Within r2SCAN+rVV10, monoclinic HfZrO<sub>4</sub>(102) [ferroelectric hafnia (210)] covered by RuP<sub>2</sub>(010) is found to have a work of separation of 1.25 J/m², a shortest distance across of 2.27 Å and an interface dipole of 0.258 eV.
Within r2SCAN+rVV10, Cs<sub>2</sub>O(0001) covered by LuNbO<sub>4</sub>(010) is found to have a work of separation of 0.361 J/m², a shortest distance across of 3.29 Å and an interface dipole of 2.16 eV.
MoSe<sub>2</sub>(0001) covered by Ba<sub>2</sub>MgWO<sub>6</sub>(110), coincidence cell 2 was studied in r2SCAN+rVV10, where its work of separation equals 0.388 J/m², its shortest distance across equals 2.93 Å and its interface dipole equals -0.247 eV.
Within r2SCAN+rVV10, P-3m1 CaMg2Bi2(0001) on Fm-3m K2Se(111) is found to have a work of separation of 0.526 J/m², a shortest distance across of 2.54 Å and an interface dipole of 1.58 eV.